First-principles data

formula & space group & system & theory & remark & work function [eV] \\
\hline
NbSSe & R3m & 2D form, 3L & PBE+D3(BJ) & doubtful & 5.64 \\
B2 NiMn(110) slab & Pm-3m & thickness t = 12.2 Å & PBE & - & 4.38 \\